First-principles data

LDA predicts that a sheet of WSTe (space group R3m) (1 layer) has a cleavage energy of 0.34 J/m2. rVV10 predicts that a sheet of BiSb2GaTe6 (space group Cm) (1 layer) has a cleavage energy of 0.43 J/m2.